Crystal  Space group  Case  Functional  Remark  Result
Mo₃Si (trimolybdenum silicide)  Pm3̄n  Mn atom occupying a Si lattice site (Mn_Si), chemical-potential range limited by precipitation of the pure elements or by vacancies forming spontaneously, without other compounds as competing phases  RPBE on r²SCAN geometries  not checked against measurements  defect formation energy of dissolved Mn, Mo-rich chemical potentials, bulk Mn reference 0.18 eV; defect formation energy of dissolved Mn, Si-rich chemical potentials, bulk Mn reference 1.40 eV
NbSi₂ (niobium disilicide)  P6₂22  W atom occupying a Nb lattice site (W_Nb)  RPBE on r²SCAN geometries  not checked against measurements  heat of solution of tungsten (references: bulk W and bulk Nb) 0.83 eV